DFT results

compound  symmetry  system  theory  remark  result
a-GaZnO (Ga:Zn = 1:5)  -  Zn atom (neighbours O at 1.94, 1.95, 2.09 and 2.26 Å; nearest metal Zn at 2.78 Å; 2.32 Å from the defect) at an O vacancy (charge +1; the missing O was bonded to 4 Zn; nearest metals Zn at 1.8 Å, Zn at 2.3 Å, Zn at 2.5 Å, Zn at 2.7 Å and Zn at 3.1 Å)  r2SCAN  a learned potential made the glass; it may ionize in a larger cell; this form is never the stable one in HSE06  atomic s spin population ρ$_{s}$ in the PAW sphere 0.003 electrons; p-projected spin density integrated over the atomic PAW sphere 0.004 electrons; d-orbital spin population in the atom's PAW sphere 0.005 electrons
zinc-blende BP  -  Ga-for-B substitution, charge state q = 0  PBEsol  -  Ga self-force constant (same in all directions) 19.1 eV/Å²
α-cristobalite SiO$_{2}$(101) slab with single (Q3) silanols at a coverage of 4.9 nm⁻²  -  surface O atom (bonded to Si, and to Si of the adsorbate; 0.1 Å above the adsorbate-free surface's top heavy atom) beside the adsorbed product of the step O-SiMe2(NMe2)* + H2O → O-SiMe2(OH)* + HNMe2 (earlier: SiMe2(NMe2)2 binds at O-H and loses NMe2 as HNMe2), coverage = 0.61/nm2  r2SCAN on r2SCAN+rVV10 geometries  the product may have lower forms  net Bader charge of the oxygen atom in the ground state -1.64 e; O Bader charge (core-hole state, incl. hole charge) -0.91 e
LuGa3  Pm-3m  (110) top surface, current in that plane and perpendicular to [001], single crystal with fully diffuse surfaces  r2SCAN + a Boltzmann size-effect model  not checked against measurements; its bulk resistivity comes from a calculation that missed its lab check  resistivity at 295 K for a film thickness of 5 nm 20.6 uOhm cm; resistivity at 295 K for a film thickness of 10 nm 16.6 uOhm cm; resistivity at 295 K for a film thickness of 20 nm 14.5 uOhm cm
Ru(0001) (bare) versus SiOCH, represented by methylated amorphous SiO$_{2}$ with 2.8 Si–CH$_{3}$ and 1.4 OH per nm²  -  initial uptake of tricarbonyl(trimethylenemethane)ruthenium after the inhibitor iodoethane (100 Pa; a full layer wherever it stays), precursor partial pressure 10 Pa  transition-state theory on r2SCAN+rVV10 (no better than guessing on published processes)  this method missed its lab check on sticking probabilities; first steps on ideal surfaces, not a film's selectivity; one patch of a glass that a learned potential made; the limits are for a further step that takes 1 s or no time; the slab may have a lower form; this approach missed its lab check on selectivity; uptake on Ru(0001) is rough; uptake on SiOCH may be too low  lower limit of log10 r$_{uptake}$(Ru(0001)) − log10 r$_{uptake}$(SiOCH) at 250 °C -0.6; lower limit of log10 r$_{uptake}$(Ru(0001)) − log10 r$_{uptake}$(SiOCH) at 350 °C -0.5; upper bound of log_10(r_Ru(0001)/r_SiOCH), r = uptake rate, at 250 °C 0.8; upper bound of log_10(r_Ru(0001)/r_SiOCH), r = uptake rate, at 350 °C 2.8
nitrogen substituting for oxygen in amorphous indium gallium zinc oxide (In:Ga:Zn = 3:2:1)  -  site average, E$_{F}$ at the conduction-band edge, referenced to ½N$_{2}$ and ½O$_{2}$  r2SCAN  a learned potential made the glass; not checked against measurements, and a related check on crystals missed; a single hole may be bound too weakly  E^f (q = 0) 4.60 eV
clean RuAl(110) surface  -  C atom (in C5H5; bonded to H and 2 C, and to Ru of the surface; one of 5 alike) of reacted MgCp2 (split into C5H5Mg (on Al and Ru) and C5H5 (on Ru)), coverage = 1.00/nm2  RPBE ΔSCF on r2SCAN+rVV10 geometries  not checked against measurements; other products may be lower  core-level C 1s binding-energy shift (relative to C bonded to H, 2 C and Mg in gaseous MgCp2, after adding the adsorbate-free surface's work function) -0.97 eV
Si  Fd$\bar{3}$m  stretched equally in all directions within (100), thickness unconstrained  RPBE  -  average biaxial true stress at 0.8% equibiaxial strain 1.29 GPa; average biaxial true stress at 2% equibiaxial strain 3.10 GPa; average biaxial true stress at 4% equibiaxial strain 5.84 GPa; average biaxial true stress at 6% equibiaxial strain 8.20 GPa; average biaxial true stress at 8% equibiaxial strain 10.2 GPa; average biaxial true stress at 10% equibiaxial strain 11.8 GPa
Si-substituted ZrO$_{2}$ with the tetragonal P42/nmc structure and an Si cation fraction of 6.25%  -  in-plane cell vectors of the polar phase's (001) plane scaled by -1% biaxial strain, own orientation of lowest energy, one special quasi-random Zr$_{30}$Si$_{2}$O$_{64}$ cell  r2SCAN  not checked against measurements; the tetragonal cell is distorted, and is tetragonal only on average  mean electronic dielectric constant 4.92
hydroxylated α-Al2O3(0001), with 5.1 terminal OH and 5.1 bridging OH per nm²  -  reaction O-H* + HfCl4 → O-HfCl3* + HCl (first ligand exchange), in-plane supercell area of 1.37 nm²  rev-vdW-DF2//r2SCAN+rVV10  not checked against measurements  reaction energy from separated reactants to separated products -0.39 eV; energy change on going from infinitely separated reactants to surface-bound products, before any desorb -0.55 eV; ΔE$_{des}$ (gaseous product) 0.17 eV
h-Al$_{2}$Ti  -  with lattice parameters ordered a < b  PBEsol  not checked against measurements  ballistic conductance per unit area across the (111) plane 0.423 ×10¹⁵ S/m²; direction-averaged specific Sharvin conductance 0.401 ×10¹⁵ S/m²
SrRuO$_{3}$/t-BaTiO$_{3}$ (P4mm)/SrRuO$_{3}$ (001) junction with SrO-terminated electrodes at zero bias (short circuit)  -  17 cation planes thick, ending in TiO2, cubic perovskite SrRuO3 strained to fit the film, abrupt single-domain model, with Hf in place of all the outermost cations at its top interface, at the top electrode  PBEsol with a finer k-mesh on r2SCAN+rVV10 geometries  the same calculation in r2SCAN+rVV10 missed its lab check; a band edge may be pinned at the Fermi level; includes any change in the interface's bonding  n-type SBH difference between polarization states (away from minus toward the electrode) 0.59 eV
isolated system of one neutral silicon atom and one neutral indium atom  -  lowest-lying state found, measured from the free-atom dissociation limit  scalar-relativistic ωB97M-V  not checked against measurements  pair interaction energy at an interatomic distance of 2 Å 0.223 eV; pair interaction energy at an interatomic distance of 2.2 Å -1.326 eV
TiBr$_{3}$* dissociation into TiBr$_{2}$* and Br* on the Si-terminated C49-TiSi$_{2}$(021) surface (a < c < b)  -  -  rev-vdW-DF2  this method missed its lab check; the surface itself rearranges  E$_{TS}$ − E$_{IS}$, with the adsorbed reactant as initial state 0.49 eV
crystalline InGaZnO$_{4}$ (R3m) containing 4.9×10²⁰ cm⁻³ of substitutional Ti on 4% of the Ga positions  -  Ga/Zn layer-ordered crystal, periodic neutral dopants, pristine r2SCAN cell, no SOC  TASK on r2SCAN geometries  the same calculation in HSE06 missed its lab check  rigid-band optical mass m*$_{opt}$ along c of the undoped crystal at matched electron density 0.376 m_e; optical effective mass for E ⊥ c (pure host, rigid bands, equal electron count) 0.366 m_e
La3HfBi5  P63/mcm  r2SCAN structure  r2SCAN + Boltzmann transport with a constant mean free path  not checked against measurements; without dispersion, so weakly bound layers or chains may lie too far apart  transverse orbital magnetoresistance Δρ/ρ at Bλ = 100 T nm (averaged over three axes) 2.9 %; transverse orbital magnetoresistance Δρ/ρ at Bλ = 1000 T nm (averaged over three axes) 41 %; orbital Δρ/ρ (B ∥ I, three-axis average, Bℓ = 100 T nm) 2.0 %; orbital Δρ/ρ (B ∥ I, three-axis average, Bℓ = 1000 T nm) 19 %
amorphous InGaZnO$_{4}$ generated with a cooling rate of 270 K/ps  -  O atom (bonded to 2 Ga and 1 Zn; 3.23 Å from the defect) at interstitial H (charge -1; as H on metal; nearest metals Ga at 1.6 Å, Zn at 2.3 Å, Zn at 2.5 Å, In at 3.1 Å and Ga at 3.1 Å)  LAK on r2SCAN geometries  such values missed their lab check; a learned potential made the glass; usually not the lowest form at this charge  ¹⁷O quadrupole coupling constant (C_Q) 5.29 MHz
[CH3][N]1[SiH]2[N]([CH3])[C]12[CH3] adsorbed on Ir(111)  -  -  optB88-vdW//rev-vdW-DF2  the same calculation in rev-vdW-DF2 missed its lab check; a pose with a barely broken bond is lower; some starts fell apart, so it may be short-lived  adsorption energy E$_{ads}$ (negative = bound) -3.91 eV; E$_{f}$ (vs. CH$_{4}$(g), NH$_{3}$(g), SiH$_{4}$(g), H$_{2}$(g)) 1.40 eV
a 2-atom Ta cluster on monolayer WSe2  -  lowest form found, unreacted with the surface  rev-vdW-DF2  the same calculation in r2SCAN+rVV10 missed its lab check; rests on an intact structure that is metastable against reacting with the surface; the flat form isn't level  island binding energy per atom with respect to well-separated adatoms (> 0 if bound) 1.58 eV; E$_{detach}$ (one atom to an isolated adatom) 3.16 eV; formation energy per atom with respect to bulk metal 4.84 eV; average energy per atom needed to remove all atoms of the cluster from the surface to vacuum as free atoms 3.42 eV
Pt_2 cluster adsorbed on Cu(100)  -  most stable isomer lying flat on the surface  r2SCAN+rVV10  -  min. d(Pt–Pt), intracluster 2.61 angstrom; closest contact with a surface Cu atom 2.45 angstrom; q$_{B}$(cluster) -0.93 e; Hirshfeld-partitioned net spin moment on the supported cluster 0.0 μ_B; energy to detach the cluster from the support with its shape held frozen (positive if bound) 8.05 eV
capacitor stack at 0 V (film: wurtzite GaN (0001), both electrodes: B-terminated TiB$_{2}$ (0001))  -  8 cation layers thick, AlB$_{2}$-type TiB$_{2}$ strained to match the film, abrupt interfaces, single domain  PBEsol on r2SCAN+rVV10 geometries  the same calculation in HSE06 missed its lab check; the electrode is strained by up to 5.2%; carriers spilled into the film in r2SCAN+rVV10, so barriers and fields reflect a pinned band edge, not the interface; in GaN, electron barriers came out too high and hole barriers too low  electron SBH at the interface on the tail side of the polarization vector -0.23 eV; φ$_{Bn}$ at the interface where P points from the film into the electrode 1.10 eV; hole Schottky barrier height with polarization pointing away from the interface 2.10 eV; hole Schottky barrier height with polarization pointing toward the interface 0.77 eV
bixbyite In$_{2}$O$_{3}$  -  Ga-for-In substitution, In site with S$_{6}$ symmetry, charge state +2, free-carrier scattering neglected, defect concentration 1 × 10²⁰ cm⁻³  HSE06 (partly with r2SCAN force constants) + T-matrix and Boltzmann transport  the same calculation in r2SCAN missed its lab check on dopants that give free carriers; the defect's scattering is probably a little low; rough, as an atom is too loosely held to be harmonic  lattice thermal conductivity at room temperature with defect scattering from force-constant changes only 9.08 W/m-K
reaction MoO(OH)* + H* → MoO* + H2O* on Mo/Si-terminated tetragonal MoSi2(110)  -  -  harmonic transition-state theory on optB88-vdW//rev-vdW-DF2  the same calculation in rev-vdW-DF2 missed its lab check on barriers; the saddle is only one stage's, and another may be higher; DFT didn't follow the whole path  lg(k$_{f}$/s⁻¹) at 200 °C, site-normalised, unit coverages -8.8; lg(k$_{f}$/s⁻¹) at 300 °C, site-normalised, unit coverages -5.0; lg(k$_{f}$/s⁻¹) at 400 °C, site-normalised, unit coverages -2.3; log10 k$_{b}$ (s⁻¹ per site, unit coverages) at 300 °C 10.1
SiO$_{2}$/Si$_{3}$N$_{4}$  -  Si atom (bonded to 2 O at 1.61 to 1.65 Å and 2 N at 1.71 to 1.73 Å; 0.8 Å into the amorphous SiO2 from the interface) in a stack  PBEsol ΔSCF on HSE06 geometries  atoms' shifts narrowly missed their lab check; one small model of the interface; the frozen core made Si's shifts 12% too large in test molecules; includes this model's interface dipole  E$_{B}$ − ⟨E$_{B}$⟩ for Si 2p (average taken inside the amorphous Si$_{3}$N$_{4}$) 0.89 eV; initial-state (IS) term of the Si 2p core-level shift (CLS) with the mean line inside the amorphous Si$_{3}$N$_{4}$ taken as zero 0.33 eV; Si 2p binding-energy shift due to final-state effects (reference: average line inside the amorphous Si$_{3}$N$_{4}$ film) 0.56 eV
gas-phase reaction GaH2(vinyl) → GaH3 + C2H2  -  -  transition-state theory on ωB97M(2)//PBE0-D3(BJ)  not checked against measurements  log10[k∞(200 °C)/s⁻¹] -10.0; log10[k∞(300 °C)/s⁻¹] -5.9; log10[k∞(400 °C)/s⁻¹] -3.1
BaF$_{2}$(111)  -  reaction Ba* + 2 F* + 2 Sn(acac)2(g) → Ba vacancy + Ba(acac)2(g) + 2 SnF(acac)(g) at a top Ba atom (originally bonded to 7 F), surface area of 1.48 nm² per cell  ωB97M-V//r2SCAN+rVV10  r2SCAN+rVV10 missed its lab check on which materials etch  overall reaction energy per atom removed 5.20 eV
amorphous In-Ga-Zn oxide (In:Ga:Zn = 1:3:2)  -  Ga atom (bonded to 4 O; 3.41 Å from the defect) at interstitial H (charge -1; as H on metal; nearest metals Zn at 1.7 Å, Zn at 1.7 Å, Ga at 2.8 Å, Ga at 3.0 Å and Ga at 3.4 Å)  HSE06 on r2SCAN geometries  such values missed their lab check; a learned potential made the glass; usually not the lowest form at this charge  ⁷¹Ga quadrupole coupling constant (C_Q) -16.6 MHz
gas-phase reaction B(NEtMe)3 + H2S → B(NEtMe)2(SH) + HNEtMe  -  -  transition-state theory on CCSD(T)//PBE0-D3(BJ)  not checked against measurements; the barrier from the reactants' complex may be much higher  log10 of the reaction frequency per molecule (s⁻¹) in 100 Pa of co-reactant at 200 °C -6.4; log10 of the reaction frequency per molecule (s⁻¹) in 100 Pa of co-reactant at 300 °C -4.9; log10 of the reaction frequency per molecule (s⁻¹) in 100 Pa of co-reactant at 400 °C -3.8
non-crystalline ZrO$_{2}$ layer over a non-crystalline SiO$_{2}$ underlayer  -  O atom (bonded to 1 Si at 1.59 Å and 1 Zr at 2.07 Å with an angle of 127°; 0.5 Å into the amorphous ZrO2 from the interface) in a stack  HSE06 ΔSCF  atoms' shifts narrowly missed their lab check; one small model of the interface  E$_{B}$ − ⟨E$_{B}$⟩ for O 1s (average taken inside the amorphous ZrO$_{2}$) 0.27 eV
cleavage of the Si–Ge bond by aqueous OH⁻ in the SiHF$_{2}$-GeH$_{3}$ cluster model of SiGe  -  1 M etchant, 3 more waters treated explicitly, associative channel  DLPNO-CCSD(T)/CBS//B3LYP-D4 plus ωB97M-V/SMD solvation  this method missed its lab check; the change with temperature is unreliable; rough, as its top isn't a saddle; ωB97M-V's barriers for Ge and SiGe are far above those from measured etch rates  log10 of the reaction rate per bond in 1/s from the Eyring equation at 80 °C with 1 M etchant 4.6
isolated system of one neutral carbon atom and one neutral tellurium atom  -  lowest-lying state found, measured from the free-atom dissociation limit  scalar-relativistic CCSD(T)  not checked against measurements  pair interaction energy at an interatomic distance of 1 Å 60.37 eV; pair interaction energy at an interatomic distance of 1.1 Å 37.16 eV; pair interaction energy at an interatomic distance of 1.2 Å 21.37 eV; pair interaction energy at an interatomic distance of 1.3 Å 10.87 eV; pair interaction energy at an interatomic distance of 1.4 Å 4.097 eV; pair interaction energy at an interatomic distance of 1.5 Å -0.127 eV
β-phase Si$_{3}$N$_{4}$ (0001) surface functionalized with OH at 6.0 groups/nm² and NH at 6.0 groups/nm²  -  etch step (*N)SiF3 + HCl(g) → *NH + SiClF3(g) (HCl breaking the last Si-N back bond; once the site has reacted with 2 HF), simulation cell of 1.50 nm²  r2SCAN+rVV10  this method missed its lab check on barriers; the reference surface relaxed to a lower form; the surface is metastable, as it has a lower form  energy barrier from the adsorbed reactants to the transition state 1.01 eV; TS energy relative to isolated reactants 0.56 eV; activation energy of the reverse reaction starting from the adsorbed products 1.07 eV